Relaxed structures from a DFT study of these cases:
- an N vacancy with added F near the interface of h-BN on monolayer WSe2
- an N vacancy near the interface of h-BN on monolayer WSe2

They can include metastable forms and reference structures, such as a clean host or a free molecule. Learned potentials proposed many of the starting structures, and made any amorphous part.

A periodic cell (B84FN84Se32W16, net moment 1 μB), relaxed in r2SCAN+rVV10:
217
Lattice="13.1978 0 0 0 11.4296 0 0 0 16.7688" pbc="T T T"
Se 1.473 0.759 1.589
Se 4.773 0.767 1.611
Se 8.062 0.757 1.609
Se 11.365 0.763 1.587
Se 3.119 3.622 1.59
Se 6.416 3.621 1.6
Se 9.709 3.621 1.587
Se 13.015 3.619 1.583
Se 1.472 6.482 1.583
Se 4.769 6.48 1.594
Se 8.065 6.484 1.592
Se 11.364 6.477 1.583
Se 3.118 9.337 1.599
Se 6.411 9.341 1.611
Se 9.712 9.336 1.597
Se 13.013 9.338 1.585
W 13.019 5.527 3.249
W 1.467 2.668 3.253
W 4.765 2.674 3.268
W 8.069 2.668 3.265
W 11.364 2.669 3.252
W 3.117 5.527 3.255
W 6.419 5.527 3.262
W 9.716 5.526 3.253
W 1.464 8.384 3.256
W 4.765 8.383 3.269
W 8.066 8.384 3.267
W 11.367 8.38 3.255
W 3.12 11.242 3.266
W 6.416 11.241 3.276
W 9.721 11.241 3.264
W 13.016 11.242 3.253
Se 1.463 0.764 4.923
Se 4.766 0.769 4.937
Se 8.071 0.761 4.934
Se 11.373 0.768 4.923
Se 3.108 3.627 4.925
Se 6.418 3.624 4.93
Se 9.719 3.626 4.923
Se 13.014 3.623 4.916
Se 1.466 6.479 4.921
Se 4.763 6.472 4.927
Se 8.072 6.477 4.927
Se 11.368 6.473 4.919
Se 3.11 9.334 4.929
Se 6.413 9.335 4.938
Se 9.721 9.334 4.927
Se 13.011 9.339 4.921
N 6.334 11.201 8.244
B 2.564 0.317 8.318
B 9.16 0.316 8.302
N 3.975 0.588 8.293
N 10.576 0.588 8.319
B 0.207 1.133 8.329
B 6.805 1.13 8.284
N 1.62 1.406 8.338
N 8.22 1.405 8.297
B 4.448 1.947 8.302
B 11.047 1.948 8.334
N 5.861 2.221 8.269
N 12.461 2.221 8.328
B 2.092 2.765 8.339
B 8.69 2.763 8.316
N 3.505 3.037 8.324
N 10.105 3.036 8.335
B 6.333 3.58 8.292
B 12.932 3.582 8.34
N 1.149 3.854 8.336
N 7.748 3.853 8.297
B 3.976 4.397 8.314
B 10.575 4.397 8.333
N 5.39 4.67 8.298
N 11.989 4.671 8.339
B 1.619 5.215 8.338
B 8.217 5.214 8.312
N 3.033 5.486 8.311
N 9.633 5.486 8.31
B 5.861 6.031 8.319
N 7.275 6.302 8.318
B 3.506 6.847 8.319
B 10.104 6.848 8.326
N 4.919 7.119 8.322
B 1.149 7.663 8.347
B 7.746 7.663 8.312
N 2.562 7.935 8.313
N 9.162 7.935 8.3
B 5.392 8.48 8.305
B 11.99 8.48 8.347
N 6.805 8.75 8.296
B 3.036 9.296 8.303
B 9.632 9.297 8.3
N 4.449 9.567 8.276
N 11.048 9.569 8.312
B 0.678 10.112 8.326
B 7.275 10.113 8.286
N 2.091 10.385 8.304
N 8.691 10.385 8.271
B 4.921 10.929 8.287
B 11.518 10.93 8.317
N 12.933 11.201 8.31
B 12.46 6.031 8.359
N 0.676 6.303 8.357
N 11.518 7.12 8.356
N 0.207 8.752 8.351
N 6.799 1.162 11.317
N 7.279 10.096 11.327
N 4.88 10.927 11.328
B 3.965 0.576 11.439
B 8.195 1.413 11.431
B 5.859 2.224 11.433
B 6.802 8.763 11.44
B 4.431 9.586 11.442
B 8.666 10.377 11.437
N 2.541 0.318 11.518
N 9.143 0.318 11.488
N 4.437 1.949 11.491
N 8.681 2.774 11.511
N 6.322 3.593 11.509
B 7.735 3.858 11.535
N 7.739 7.661 11.514
B 9.149 7.936 11.542
N 5.379 8.488 11.497
N 3.013 9.296 11.519
N 9.625 9.293 11.515
B 2.075 10.386 11.546
B 10.55 0.588 11.567
N 0.189 1.133 11.611
B 1.606 1.404 11.581
N 11.031 1.949 11.597
B 12.444 2.221 11.617
N 2.08 2.766 11.599
B 3.499 3.032 11.569
B 10.089 3.04 11.578
N 12.92 3.582 11.626
B 1.139 3.853 11.622
N 3.966 4.4 11.594
N 10.565 4.4 11.612
B 5.381 4.677 11.568
B 11.978 4.67 11.626
N 1.609 5.215 11.627
N 8.208 5.218 11.582
B 3.025 5.49 11.613
B 9.621 5.488 11.6
N 5.85 6.038 11.581
N 12.45 6.031 11.63
B 0.666 6.303 11.629
B 7.265 6.308 11.564
N 10.094 6.847 11.599
N 3.494 6.851 11.597
B 4.91 7.133 11.568
B 11.506 7.12 11.616
N 1.135 7.664 11.618
B 2.55 7.94 11.582
N 11.977 8.48 11.614
B 0.192 8.753 11.614
B 11.031 9.568 11.578
N 0.659 10.114 11.6
N 11.501 10.93 11.595
B 12.914 11.202 11.607
B 6.318 11.204 11.689
F 6.333 11.226 13.143
N 10.57 0.588 14.925
B 0.21 1.132 14.885
N 1.626 1.403 14.893
B 11.044 1.947 14.889
N 12.461 2.22 14.88
B 2.096 2.763 14.89
N 3.51 3.033 14.922
N 10.1 3.034 14.888
B 12.933 3.581 14.871
N 1.151 3.853 14.877
N 7.745 3.853 14.946
B 3.979 4.395 14.908
B 10.572 4.396 14.878
N 5.392 4.667 14.92
N 11.988 4.67 14.873
B 1.621 5.215 14.875
B 8.215 5.215 14.903
N 3.036 5.487 14.896
N 9.63 5.488 14.898
B 5.862 6.032 14.902
B 12.46 6.032 14.858
N 0.677 6.304 14.861
N 7.274 6.308 14.902
B 3.509 6.85 14.905
B 10.101 6.85 14.895
N 4.921 7.124 14.919
N 11.516 7.122 14.863
B 1.151 7.666 14.873
N 2.566 7.939 14.915
B 11.987 8.483 14.873
N 0.206 8.754 14.868
N 11.042 9.571 14.917
B 0.68 10.114 14.898
B 11.515 10.931 14.909
N 12.932 11.202 14.902
B 2.573 0.315 14.968
B 9.155 0.317 15.036
B 4.452 1.944 15.041
B 8.683 2.758 14.959
B 6.332 3.573 14.981
B 7.742 7.673 14.965
N 9.159 7.939 14.951
B 5.393 8.485 15.032
B 3.043 9.301 14.98
B 9.624 9.303 14.981
N 2.095 10.386 14.953
N 3.982 0.585 15.092
N 8.212 1.403 15.08
N 5.863 2.216 15.111
N 6.805 8.759 15.081
N 4.454 9.573 15.105
N 8.684 10.388 15.107
B 6.8 1.119 15.232
B 7.266 10.124 15.231
B 4.935 10.932 15.234
N 6.334 11.201 15.514

A periodic cell (B84FN84Se32W16, charge +1), relaxed in r2SCAN+rVV10:
217
Lattice="13.1978 0 0 0 11.4296 0 0 0 16.7688" pbc="T T T"
Se 1.556 0.841 1.588
Se 4.856 0.849 1.608
Se 8.143 0.838 1.607
Se 11.447 0.844 1.583
Se 3.202 3.705 1.586
Se 6.498 3.701 1.598
Se 9.792 3.704 1.583
Se 13.098 3.7 1.582
Se 1.555 6.563 1.58
Se 4.853 6.563 1.594
Se 8.147 6.566 1.589
Se 11.447 6.558 1.582
Se 3.2 9.418 1.6
Se 6.495 9.422 1.61
Se 9.796 9.416 1.595
Se 13.096 9.42 1.583
W 13.104 5.61 3.248
W 11.444 2.749 3.251
W 1.552 2.75 3.253
W 4.846 2.756 3.267
W 8.155 2.751 3.263
W 3.199 5.607 3.255
W 6.503 5.608 3.261
W 9.797 5.607 3.252
W 1.544 8.463 3.256
W 4.85 8.466 3.27
W 8.149 8.465 3.267
W 11.451 8.462 3.254
W 3.205 11.324 3.266
W 6.496 11.32 3.275
W 9.805 11.322 3.262
W 13.099 11.323 3.252
Se 1.546 0.846 4.923
Se 8.154 0.843 4.932
Se 11.455 0.849 4.924
Se 4.849 0.851 4.939
Se 3.191 3.709 4.928
Se 6.501 3.704 4.929
Se 9.802 3.708 4.925
Se 13.096 3.704 4.915
Se 1.549 6.56 4.923
Se 4.847 6.553 4.927
Se 8.155 6.558 4.929
Se 11.45 6.554 4.918
Se 3.191 9.416 4.929
Se 6.497 9.417 4.94
Se 9.804 9.415 4.927
Se 13.094 9.422 4.923
N 6.334 11.182 8.24
B 2.564 0.298 8.318
B 9.161 0.297 8.297
N 3.976 0.569 8.289
N 10.576 0.569 8.311
B 0.207 1.114 8.329
B 6.805 1.111 8.281
N 1.621 1.386 8.341
N 8.22 1.386 8.297
B 4.448 1.929 8.297
B 11.047 1.929 8.328
N 5.862 2.202 8.266
N 12.462 2.202 8.325
B 2.092 2.746 8.34
B 8.69 2.744 8.315
N 3.506 3.018 8.321
N 10.105 3.017 8.33
B 6.333 3.561 8.29
B 12.933 3.562 8.338
N 1.149 3.835 8.336
N 7.748 3.834 8.296
B 3.976 4.378 8.313
B 10.575 4.378 8.33
N 5.39 4.651 8.296
N 11.989 4.651 8.337
B 1.62 5.195 8.336
B 8.218 5.194 8.308
N 3.034 5.467 8.311
N 9.633 5.467 8.307
B 5.861 6.011 8.317
N 7.275 6.282 8.31
B 3.506 6.828 8.32
B 10.104 6.828 8.324
N 4.919 7.1 8.324
B 1.149 7.644 8.344
B 7.747 7.644 8.304
N 2.563 7.916 8.312
N 9.162 7.916 8.294
B 5.392 8.46 8.305
B 11.99 8.461 8.346
N 0.207 8.732 8.348
N 6.805 8.731 8.29
B 3.036 9.277 8.303
B 9.633 9.278 8.294
N 4.449 9.548 8.278
N 11.048 9.549 8.31
B 0.678 10.093 8.325
B 7.275 10.094 8.279
N 2.092 10.366 8.305
N 8.691 10.366 8.265
B 4.922 10.91 8.283
B 11.518 10.91 8.313
N 12.934 11.182 8.309
B 12.461 6.012 8.356
N 0.676 6.284 8.352
N 11.518 7.101 8.356
N 6.743 1.128 11.321
N 7.224 10.062 11.324
N 4.825 10.894 11.337
B 3.908 0.547 11.441
B 8.139 1.38 11.425
B 5.801 2.191 11.434
B 6.744 8.726 11.435
B 4.374 9.55 11.442
B 8.613 10.344 11.427
N 2.486 0.285 11.519
N 9.088 0.284 11.478
N 4.38 1.917 11.491
N 8.625 2.74 11.507
N 6.265 3.559 11.509
B 7.679 3.824 11.534
N 7.682 7.628 11.51
B 9.093 7.902 11.538
N 5.323 8.453 11.493
N 2.958 9.262 11.519
N 9.569 9.26 11.508
B 2.019 10.353 11.547
B 10.496 0.555 11.562
N 0.133 1.101 11.613
B 1.549 1.373 11.584
N 10.975 1.916 11.595
B 12.389 2.188 11.618
N 2.023 2.733 11.602
B 3.442 3 11.572
B 10.034 3.007 11.576
N 12.864 3.549 11.629
B 1.082 3.82 11.626
N 3.91 4.367 11.596
N 10.509 4.367 11.612
B 5.324 4.643 11.569
B 11.922 4.637 11.628
N 1.553 5.182 11.63
N 8.152 5.184 11.581
B 2.968 5.456 11.616
B 9.565 5.454 11.599
N 5.794 6.005 11.58
N 12.393 5.998 11.633
B 0.61 6.27 11.632
B 7.209 6.273 11.562
N 3.438 6.817 11.599
N 10.037 6.814 11.598
B 4.854 7.098 11.567
B 11.451 7.086 11.617
N 1.079 7.631 11.62
B 2.494 7.905 11.585
N 11.921 8.447 11.614
B 0.136 8.719 11.615
B 10.977 9.534 11.575
N 0.604 10.081 11.601
N 11.445 10.897 11.592
B 12.859 11.169 11.607
B 6.265 11.172 11.694
F 6.289 11.18 13.142
N 10.556 0.571 14.931
B 0.195 1.116 14.887
N 1.611 1.386 14.894
B 11.029 1.931 14.893
N 12.447 2.203 14.884
B 2.081 2.747 14.893
N 3.495 3.017 14.93
N 10.085 3.017 14.889
B 12.918 3.565 14.873
N 1.136 3.837 14.879
N 7.731 3.836 14.945
B 3.964 4.379 14.912
B 10.557 4.379 14.879
N 5.377 4.651 14.923
N 11.973 4.653 14.875
B 1.607 5.198 14.879
B 8.2 5.199 14.906
N 3.021 5.47 14.899
N 9.616 5.471 14.899
B 5.847 6.016 14.905
B 12.445 6.016 14.861
N 0.663 6.288 14.868
N 7.26 6.291 14.909
B 3.494 6.833 14.906
B 10.087 6.834 14.896
N 4.907 7.108 14.919
N 11.502 7.105 14.863
B 1.137 7.65 14.878
N 2.552 7.923 14.919
B 11.973 8.466 14.873
N 0.191 8.737 14.872
N 11.028 9.554 14.917
B 0.666 10.097 14.902
B 11.501 10.914 14.912
N 12.918 11.185 14.904
B 2.558 0.299 14.975
B 9.141 0.3 15.037
B 8.669 2.742 14.956
B 6.318 3.557 14.984
B 7.728 7.656 14.972
N 9.145 7.922 14.955
B 5.379 8.468 15.036
B 3.029 9.285 14.984
B 9.611 9.286 14.983
N 2.08 10.369 14.958
N 3.967 0.568 15.106
N 8.197 1.386 15.075
B 4.436 1.928 15.051
N 5.848 2.2 15.118
N 6.79 8.742 15.089
N 4.439 9.556 15.109
N 8.67 10.371 15.109
B 6.786 1.104 15.234
B 7.252 10.107 15.235
B 4.919 10.915 15.241
N 6.321 11.186 15.515

A periodic cell (B84FN84Se32W16, charge -1), relaxed in r2SCAN+rVV10:
217
Lattice="13.1978 0 0 0 11.4296 0 0 0 16.7688" pbc="T T T"
Se 1.928 0.907 1.584
Se 5.228 0.91 1.592
Se 8.529 0.911 1.61
Se 11.822 0.908 1.593
Se 0.271 3.766 1.583
Se 3.576 3.771 1.583
Se 6.875 3.765 1.591
Se 10.17 3.772 1.592
Se 1.925 6.627 1.582
Se 5.231 6.628 1.589
Se 8.523 6.627 1.596
Se 11.824 6.628 1.591
Se 0.27 9.486 1.59
Se 3.575 9.48 1.59
Se 6.871 9.486 1.611
Se 10.173 9.478 1.612
W 1.926 2.816 3.247
W 0.278 5.671 3.25
W 3.576 5.675 3.249
W 5.222 2.816 3.253
W 8.525 2.818 3.264
W 11.823 2.816 3.254
W 6.876 5.67 3.257
W 10.176 5.675 3.258
W 1.923 8.53 3.252
W 5.222 8.53 3.263
W 8.521 8.529 3.267
W 11.827 8.529 3.264
W 0.279 11.39 3.254
W 3.577 11.387 3.253
W 6.875 11.392 3.266
W 10.178 11.386 3.266
Se 1.929 0.913 4.916
Se 5.219 0.914 4.923
Se 8.529 0.911 4.929
Se 11.829 0.913 4.924
Se 0.276 3.767 4.914
Se 3.571 3.773 4.914
Se 6.867 3.766 4.922
Se 10.177 3.773 4.922
Se 1.925 6.624 4.915
Se 5.225 6.62 4.921
Se 8.523 6.62 4.926
Se 11.831 6.62 4.921
Se 0.279 9.488 4.921
Se 3.567 9.482 4.92
Se 6.87 9.487 4.929
Se 10.173 9.479 4.93
N 8.562 10.341 8.247
B 2.435 0.274 8.331
B 9.032 0.27 8.29
N 3.848 0.545 8.307
N 10.448 0.545 8.268
B 0.078 1.089 8.324
B 6.677 1.088 8.291
N 8.089 1.362 8.297
B 4.32 1.906 8.322
B 10.918 1.904 8.303
N 5.733 2.179 8.298
N 12.333 2.178 8.312
B 8.561 2.72 8.32
N 9.976 2.993 8.318
B 6.206 3.538 8.317
B 12.804 3.538 8.336
N 7.619 3.81 8.321
B 3.848 4.354 8.34
B 10.446 4.353 8.315
N 5.262 4.627 8.318
N 11.861 4.627 8.319
B 1.491 5.171 8.347
B 8.09 5.17 8.305
N 2.906 5.443 8.337
N 9.505 5.442 8.294
B 5.734 5.988 8.32
B 12.331 5.989 8.332
N 0.548 6.26 8.332
N 7.147 6.258 8.29
B 3.378 6.805 8.34
B 9.975 6.805 8.301
N 4.79 7.076 8.34
N 11.389 7.077 8.33
B 1.02 7.621 8.335
B 7.619 7.621 8.287
N 2.435 7.893 8.33
N 9.033 7.892 8.267
B 5.265 8.437 8.327
B 11.86 8.438 8.327
N 0.078 8.708 8.334
N 6.676 8.707 8.291
B 2.908 9.254 8.329
B 9.504 9.255 8.288
N 4.322 9.526 8.325
N 10.921 9.526 8.294
B 0.549 10.07 8.32
B 7.151 10.069 8.286
N 1.964 10.342 8.319
B 4.794 10.886 8.302
B 11.389 10.886 8.289
N 6.205 11.159 8.266
N 12.806 11.158 8.297
N 1.492 1.362 8.354
B 1.963 2.722 8.364
N 3.377 2.994 8.353
N 1.021 3.811 8.361
N 9.037 0.303 11.314
N 9.518 9.237 11.312
N 7.116 10.069 11.312
B 10.428 0.553 11.433
B 8.1 1.361 11.432
B 9.04 7.908 11.43
B 6.67 8.728 11.432
B 10.901 9.52 11.431
B 6.204 11.148 11.432
N 6.675 1.09 11.489
N 10.918 1.916 11.513
N 8.56 2.735 11.51
B 9.973 2.999 11.536
N 9.977 6.803 11.508
B 11.387 7.079 11.537
N 7.616 7.629 11.488
N 5.25 8.437 11.513
N 11.863 8.435 11.511
B 4.313 9.528 11.54
N 4.777 10.889 11.512
N 11.381 10.889 11.49
N 2.426 0.275 11.608
B 3.843 0.545 11.576
N 0.07 1.091 11.596
B 1.483 1.361 11.615
N 4.317 1.907 11.595
B 5.739 2.172 11.565
B 12.325 2.18 11.577
N 1.96 2.723 11.623
B 3.377 2.994 11.618
N 6.203 3.541 11.59
N 12.802 3.542 11.61
B 1.017 3.812 11.623
B 7.619 3.817 11.566
N 3.847 4.356 11.622
N 10.446 4.36 11.581
B 5.264 4.63 11.607
B 11.858 4.63 11.597
N 1.49 5.172 11.626
N 8.088 5.18 11.576
B 2.904 5.445 11.624
B 9.503 5.45 11.56
N 5.731 5.992 11.591
N 12.332 5.989 11.595
B 0.545 6.261 11.612
B 7.149 6.276 11.56
N 3.372 6.805 11.612
B 4.788 7.081 11.576
N 1.017 7.621 11.609
B 2.429 7.894 11.608
B 0.07 8.71 11.574
N 2.896 9.255 11.595
N 0.54 10.072 11.592
B 1.953 10.343 11.603
B 12.785 11.158 11.566
B 8.557 10.346 11.68
F 8.557 10.344 13.135
B 1.959 2.726 14.85
B 2.433 0.277 14.881
N 3.848 0.548 14.915
B 0.071 1.093 14.9
N 1.487 1.365 14.859
B 4.319 1.909 14.902
N 5.732 2.18 14.94
N 12.324 2.18 14.909
B 8.556 2.715 14.944
N 3.374 2.997 14.86
N 9.969 2.995 14.918
B 6.203 3.54 14.898
B 12.796 3.542 14.873
N 1.015 3.815 14.852
N 7.617 3.81 14.889
B 3.845 4.359 14.867
B 10.438 4.358 14.893
N 5.259 4.631 14.883
N 11.854 4.632 14.884
B 1.486 5.177 14.861
B 8.086 5.174 14.906
N 2.902 5.449 14.869
N 9.499 5.451 14.915
B 5.732 5.994 14.894
B 12.322 5.996 14.88
N 0.542 6.266 14.875
N 7.145 6.266 14.939
B 3.376 6.812 14.867
N 4.79 7.085 14.878
N 11.38 7.085 14.911
B 1.012 7.628 14.871
N 2.43 7.9 14.874
B 5.269 8.446 14.944
B 11.846 8.448 14.944
N 0.067 8.715 14.886
B 2.906 9.26 14.883
N 4.321 9.531 14.918
B 0.542 10.075 14.9
N 1.959 10.347 14.888
N 12.796 11.163 14.944
B 6.676 1.089 15.037
B 10.907 1.902 14.966
B 9.966 6.818 14.962
B 7.617 7.628 15.037
B 4.798 10.889 14.97
B 11.38 10.89 15.041
N 10.437 0.546 15.099
N 8.087 1.359 15.066
N 9.028 7.904 15.094
N 6.677 8.717 15.075
N 10.908 9.532 15.074
N 6.206 11.159 15.102
B 9.022 0.261 15.218
B 9.489 9.271 15.218
B 7.16 10.076 15.222
N 8.557 10.346 15.504

A periodic cell (B84FN84Se32W16, charge -1), relaxed in HSE06+D3(BJ):
217
Lattice="13.1978 0 0 0 11.4296 0 0 0 16.7688" pbc="T T T"
Se 2.106 1.345 1.596
Se 5.401 1.339 1.601
Se 8.704 1.343 1.601
Se 11.999 1.339 1.595
Se 0.449 4.202 1.594
Se 3.754 4.201 1.598
Se 7.047 4.201 1.599
Se 10.349 4.201 1.596
Se 2.103 7.055 1.596
Se 5.406 7.06 1.601
Se 8.697 7.055 1.601
Se 12.002 7.061 1.596
Se 0.451 9.915 1.597
Se 3.75 9.918 1.601
Se 7.051 9.916 1.593
Se 10.346 9.917 1.601
W 0.455 0.392 3.244
W 3.751 0.392 3.247
W 7.053 0.386 3.247
W 10.353 0.39 3.247
W 5.4 3.246 3.248
W 8.7 3.25 3.247
W 12 3.246 3.243
W 2.101 3.25 3.244
W 0.453 6.106 3.243
W 3.754 6.106 3.247
W 7.051 6.103 3.248
W 10.353 6.105 3.245
W 2.1 8.961 3.246
W 5.405 8.967 3.247
W 8.696 8.963 3.246
W 12 8.965 3.247
Se 2.104 1.346 4.893
Se 5.401 1.338 4.894
Se 8.705 1.344 4.892
Se 12.001 1.341 4.893
Se 0.449 4.203 4.891
Se 3.75 4.201 4.893
Se 7.048 4.201 4.895
Se 10.351 4.201 4.892
Se 2.1 7.055 4.892
Se 5.405 7.06 4.893
Se 8.7 7.054 4.892
Se 12.004 7.059 4.892
Se 0.452 9.917 4.892
Se 3.748 9.918 4.892
Se 7.051 9.916 4.895
Se 10.347 9.917 4.893
B 2.384 0.154 8.249
B 8.982 0.153 8.2
N 3.797 0.426 8.212
N 10.398 0.425 8.213
B 6.625 0.969 8.212
N 8.039 1.241 8.228
B 4.27 1.786 8.234
N 5.683 2.059 8.239
B 6.155 3.418 8.25
N 5.212 4.507 8.241
B 8.04 5.051 8.238
N 9.454 5.324 8.247
B 5.683 5.868 8.231
N 7.097 6.139 8.206
N 4.739 6.956 8.247
B 7.569 7.501 8.197
N 8.983 7.774 8.225
B 5.213 8.316 8.215
N 6.626 8.587 8.164
B 9.455 9.134 8.213
N 4.271 9.405 8.228
N 10.87 9.405 8.246
B 7.097 9.95 8.171
N 1.913 10.222 8.249
N 8.514 10.223 8.163
B 4.741 10.766 8.199
B 11.34 10.766 8.237
N 6.153 11.04 8.163
B 0.027 0.97 8.28
N 1.44 1.241 8.287
B 10.869 1.786 8.251
N 12.283 2.059 8.287
B 1.912 2.602 8.285
B 8.511 2.6 8.251
N 3.326 2.874 8.256
N 9.925 2.874 8.25
B 12.754 3.419 8.291
N 0.971 3.69 8.3
N 7.569 3.69 8.26
B 3.798 4.235 8.253
B 10.396 4.235 8.257
N 11.811 4.508 8.273
B 1.441 5.051 8.279
N 2.855 5.324 8.265
B 12.281 5.869 8.276
N 0.498 6.14 8.268
B 3.327 6.685 8.267
B 9.924 6.685 8.255
N 11.338 6.956 8.28
B 0.971 7.501 8.271
N 2.385 7.774 8.276
B 11.811 8.317 8.268
N 0.027 8.589 8.263
B 2.857 9.134 8.254
B 0.499 9.95 8.255
N 12.754 11.039 8.255
N 7.095 9.951 11.081
B 6.628 8.604 11.32
B 8.494 10.221 11.32
B 6.162 11.028 11.32
N 8.977 0.151 11.431
N 6.624 0.966 11.43
N 7.564 7.506 11.428
N 5.213 8.32 11.431
N 9.447 9.137 11.43
N 4.743 10.766 11.43
B 3.803 0.421 11.539
B 10.385 0.422 11.54
B 8.036 1.239 11.475
B 5.685 2.052 11.535
B 7.096 6.149 11.533
B 4.744 6.964 11.539
B 8.976 7.778 11.475
B 4.272 9.407 11.477
B 10.856 9.407 11.539
N 2.385 0.152 11.596
N 0.025 0.969 11.626
B 1.441 1.24 11.624
N 4.269 1.784 11.564
N 10.862 1.784 11.598
B 12.277 2.056 11.627
N 1.912 2.602 11.629
N 8.507 2.601 11.564
B 3.328 2.873 11.612
B 9.92 2.874 11.599
N 6.153 3.417 11.583
N 12.75 3.419 11.637
B 0.968 3.691 11.64
B 7.566 3.692 11.584
N 3.797 4.236 11.616
N 10.392 4.236 11.618
B 5.213 4.509 11.597
B 11.806 4.508 11.632
N 1.44 5.053 11.637
N 8.036 5.055 11.584
B 2.856 5.326 11.624
B 9.45 5.327 11.594
N 5.682 5.87 11.561
N 12.278 5.869 11.629
B 0.495 6.142 11.635
N 3.327 6.687 11.598
N 9.92 6.688 11.567
B 11.333 6.959 11.602
N 0.967 7.502 11.626
B 2.383 7.775 11.603
N 11.804 8.32 11.596
B 0.021 8.591 11.619
N 2.856 9.135 11.569
N 0.495 9.951 11.617
B 1.912 10.222 11.6
N 11.334 10.767 11.566
B 12.747 11.038 11.611
F 7.096 9.945 13.471
N 0.965 3.689 14.941
B 7.095 9.944 14.91
B 2.383 0.152 15.023
B 0.025 0.968 14.972
N 1.437 1.24 14.964
B 10.865 1.781 15.02
N 12.28 2.058 14.963
B 1.908 2.6 14.965
B 8.502 2.584 15.018
N 3.319 2.873 15.001
N 9.921 2.869 15.002
B 6.149 3.411 15.024
B 12.749 3.417 14.95
N 7.565 3.681 14.998
B 3.793 4.231 14.999
B 10.388 4.231 14.985
N 5.205 4.501 15.018
N 11.806 4.505 14.965
B 1.437 5.05 14.961
B 8.033 5.042 15.03
N 2.849 5.32 14.98
N 9.448 5.321 15.002
B 12.275 5.868 14.964
N 0.494 6.139 14.969
B 3.326 6.681 14.999
B 9.912 6.69 15.011
N 11.334 6.955 14.969
B 0.972 7.5 14.97
N 2.384 7.772 14.973
B 11.809 8.316 14.999
N 0.029 8.587 14.98
B 2.868 9.133 15.013
B 0.502 9.948 14.993
N 1.915 10.22 15.005
N 12.757 11.037 15.002
N 3.788 0.427 15.104
N 10.404 0.425 15.102
N 8.035 1.231 15.084
B 4.265 1.783 15.063
N 5.675 2.059 15.072
B 5.679 5.862 15.063
N 7.092 6.125 15.105
N 4.733 6.945 15.062
N 8.978 7.772 15.088
B 5.224 8.307 15.149
N 4.273 9.402 15.085
N 10.876 9.402 15.065
B 11.341 10.763 15.059
B 8.983 0.134 15.166
B 6.612 0.954 15.153
B 7.553 7.5 15.168
B 9.45 9.144 15.152
B 4.75 10.771 15.168
N 6.614 8.556 15.284
N 8.539 10.223 15.286
N 6.133 11.055 15.285
